1. InRh2S4 in Fd-3m, (111) surface: DFT-r2SCAN surface energy 0.63 J/m²
2. triclinic Hf14ZrOsO32 in P1, No. 1, (1 -3 1) surface: DFT-r2SCAN surface energy 1.46 J/m²
3. orthorhombic Sc3SbTe2 in Cmcm, No. 63, (3 1 0) surface: r2SCAN+rVV10 surface energy 0.92 J/m²
4. hexagonal Zr5Al3N in P6_3/mcm, No. 193, (0001) surface: DFT-PBEsol surface energy 1.99 J/m²